Calculated properties

Within HISS, monoclinic Ba3In2As3P (space group C2, #5) is found to have a cell volume per atom of 31.7 Å³ per atom.
InBNAs (space group R3m) was studied in OFR2, where its cell volume per atom equals 14.9 Å³ per atom.
tetragonal CdAl2GeN4 (space group I-42m, #121) was studied in N12, where its frequency of the lowest Γ-point optical mode (negative values denote imaginary frequencies) equals 152.1 cm^-1, its ε∞ (isotropic average) equals 5.393, its long-wavelength index of refraction (isotropic average) equals 2.322 and its optical birefringence (extraordinary minus ordinary) equals -0.011.
Within DFT-PBEsol, CaSrSTe (space group R3m) is found to have a me* of 0.37 m₀.
tetragonal Ti2FeIr2PdAl2 (space group P-4m2, #115) (+2% (001) biaxial strain, out-of-plane dimension fixed) was studied in DFT (r2SCAN) (remark: without LO-TO splitting), where its highest optical phonon frequency at Γ equals 334 cm^-1.
Within DFT-PBEsol, hexagonal TiAg2Ga (space group P63/mmc, #194) is found to have an electronic DOS in a window of about ±0.2 eV centered on the Fermi energy of 0.635 states/eV per atom, a Hill shear modulus of 41.47 GPa, an aggregate Young's modulus Y (VRH) of 111.8 GPa, a C11 of 181.9 GPa, a C12 of 112.9 GPa and a C13 of 76.73 GPa.
Within HSEsol+SOC, orthorhombic Ti2NbAl3 (space group Cmmm, #65) is found to have an electronic DOS in a window of about ±0.2 eV centered on the Fermi energy of 0.472 states/eV per atom.
Within DFT-PBEsol, BiP3 (space group R3) (remark: without LO-TO splitting) is found to have a highest optical phonon frequency at Γ of 394 cm^-1.